| Crystal | Case | Functional | TS distance between the P and Ga atoms that become bonded [Å] | TS distance between the H and Sb atoms that become bonded [Å] | TS bond length of the P–H bond that is cleaved [Å] | Lower bound on the TS imaginary frequency [cm⁻¹] |
|---|---|---|---|---|---|---|
| clean GaSb(110) | reaction PH3(g) → PH2* + H* (dissociative adsorption; PH2 goes to the Ga atom and H to the Sb atom) at two bonded surface atoms (bare Ga and bare Sb), 1.58 nm² cell | r²SCAN+rVV10 | 2.47 | 2.07 | 1.99 | 682 |